DFT results

Formula  Space group  System  Theory  Result
SrMgSc2Au4  R-3m  -  HSE06  N(E) within ~0.4 eV of EF 0.513 states/eV per atom
InAl5N5As  P3m1  Pb_In, 1 in 4  r2SCAN  energy of substitution 1.20 eV